First-principles data

We ran r2SCAN+rVV10 on TiFe6Sn6 in P6/mmm (remark: not the ground state) and found that its density of states within about 0.4 eV of the Fermi energy is 0.442 states/eV per atom, its spin polarisation in the vicinity of the Fermi level is -24.46 % and its max. atomic spin moment m_s is 2.660 Bohr magnetons.
We ran PBEsol on MgIn5O8 in F-43m and found that its calculated VBM–CBM gap is 0.00 eV.
We ran HSE06 on an Er-on-Lu substitution (Er_Lu) (site 1 of 4) in Sr3Lu4O9 in R3, No. 146 (1 out of 8) and found that its calculated ε(lowest unoccupied) − ε(highest occupied) is 5.058 eV, its net μ_spin per cell is 3 Bohr magnetons and its max. atomic spin moment m_s is 2.958 Bohr magnetons.
We ran PBEsol on CdZn2SSe2 (100) in I-4m2, No. 119 (thickness t = 6.0 Å) and found that its electron affinity is 3.94 eV.
When Cu2ZnGeSe3Te in Cm is calculated with PET-MAD-S 1.6 (machine-learned potential), the atomic volume is 23.1 A^3/atom.
When Na5LiBi2O8 in Cmmm, No. 65 is calculated with HSE06, the strong-absorption onset (α = 10 μm⁻¹) is 3.058 eV, the reflectance at 589 nm is 13.10 %, the refractive index at a wavelength of 589 nm is 2.135, the optical constant k at λ = 589 nm is 0.000, the refractive index at a wavelength of 193 nm is 1.899 and the optical constant k at λ = 193 nm is 0.932.
When a neutral Si vacancy in YbPd2Si2 in I4/mmm (25-atom cell) is calculated with revTPSS, the density of states within about 0.4 eV of the Fermi energy is 0.505 states/eV per atom.
When HfTaCN (11-20) in R-3m, No. 166 (thickness t = 4.8 Å) is calculated with r2SCAN, the electron work function is 3.73 eV.
When Sb substituting for S (next to 4 Zn) in Mg3Zn4S2Se5 in R3m (1 in 6) is calculated with GAM (remark: doubtful: it includes the strain energy of another functional's geometry), the energy of substitution is 2.49 eV.
We ran rev-vdW-DF2 on Mg2InBi in Pmmn, No. 59 (remark: doubtful) and found that its density of states within about 0.2 eV of the Fermi energy is 0.431 states/eV per atom.
We ran HSE06 on the neutral Cs vacancy (V_Cs) in Cs2CaSe2 in C2/c, No. 15 (vs. pure elements, 30 atoms/cell) (remark: doubtful: it includes the strain energy of another functional's geometry) and found that its E_f is 3.32 eV.
When YScAu2Ge2 in P3m1, No. 156 is calculated with HSE06 (remark: doubtful: it includes the strain energy of another functional's geometry), the formation energy per atom is -0.87 eV atom⁻¹.
We ran WC on PdPtAg2O4 in P2/m, No. 10 (remark: doubtful: it includes the strain energy of another functional's geometry) and found that its mixing energy relative to PdAgO2 and PtAgO2 in the P2/m structure is 13.81 meV/atom.
When the (10-10) surface of La3RhAg2In3 in P-62m (13.0 Å film) is calculated with r2SCAN, the surface energy per unit area is 0.85 J/m2.
We ran PBEsol on a neutral F interstitial (F_i) in MoO3 in Pnna, No. 52 (32-atom supercell) and found that its maximum displacement of a host atom from its unrelaxed position is 0.474 Å.
We ran MACE-MPA-0 (machine-learned potential) on Sr3Ca3HfO8 in C2/m and found that its atomic volume is 16.3 A^3/atom.